Ba2Sr2SnTe5 in Imm2 by r2SCAN+rVV10 -> V/N 39.0 A^3/atom
tetragonal YbCuSb2 in P4/nmm by r2SCAN -> V/N 22.8 A^3/atom